## HgDy2O4 (space group C2/m, #12)
r²SCAN results
hole mass (at 12° from the normal to the bc plane): 2.2 m_e
hole mass (at 12° from c): 4.4 m_e
hole mass (along b): 4.6 m_e

## KMgScS3 (space group P21/m)
r2SCAN+rVV10 results
electron mass (along b): 0.48 m_e
electron mass (along a): 1.3 m_e
electron mass (normal to the ab plane): 16 m_e